HSE06 ΔSCF on r2SCAN geometries predicts that an O atom (neighbours Ga at 1.92 Å (which has 3 O), Zn at 1.93 Å (3 O), Zn at 1.94 Å (4 O), Zn at 2.08 Å (4 O); 2.83 Å from the defect) at an O vacancy (charge 0; the missing O was bonded to 2 Ga and 1 Zn; nearest metals Ga at 1.5 Å, Ga at 1.6 Å, Zn at 1.9 Å, Zn at 3.1 Å and Ga at 3.7 Å) in amorphous InGaZnO4 of low density (5.24 g/cm³) (remark: not checked against measurements; a learned potential made the glass) has an E_B(O 1s) − ⟨E_B(O 1s, defect-free film)⟩ of 0.95 eV.